We ran GGA-PBEsol on HfO₂ (P4₂/nmc, No. 137) (-1% uniaxial strain along [110]) and found that its computed direct band gap is 4.601 eV. When unstrained HfO2 (phase not stated) is measured, the smallest direct gap is 5.9 eV.

When ordered Hg₀.₅Zn₀.₅Se (R3m, No. 160) is calculated with M06-SX, the computed direct band gap is 0.895 eV.

We ran GGA-PBEsol on ordered Li₀.₅Na₀.₅NbO₃ (Pmm2, No. 25) and found that its computed direct band gap is 1.879 eV.

When InAl2P2As (Imm2) is calculated with rSCAN, the computed direct band gap is 1.531 eV.

When RbTlS (R3m, No. 160) is calculated with HSE, the computed direct band gap is 2.261 eV.

We ran HSE on ZrSiC₂ (P3m1, No. 156) (+2.4% biaxial strain in the (0001) plane) and found that its computed direct band gap is 1.685 eV.

When CaZn₄Se₅ (I4̄m2, No. 119) is calculated with HSE, the computed direct band gap is 2.399 eV.

When ScBiS₃ (R3c, No. 161) is calculated with TASK, the computed direct band gap is 2.436 eV.

When LaSe2 (Immm) (+0.75% biaxial strain in the (010) plane) is calculated with r2SCAN0+SOC, the computed direct band gap is 2.949 eV, the elastic strain energy is 0.910 meV atom⁻¹ and the average in-plane stress (tensile positive) is 0.648 GPa.

We ran r²SCAN on Mg₂SnHg₃Se₃Te₃ (Cm, No. 8) (on the lattice of Mg2ZnHg3Se3Te3) and found that its computed direct band gap is 1.076 eV.

When BiSbSTe2 (Cm) (-1% uniaxial strain along [010]) is calculated with RS-DDH, the computed direct band gap is 0.656 eV.

We ran TPSSh on CO₂ (P4₂/mnm, No. 136) and found that its computed direct band gap is 8.402 eV.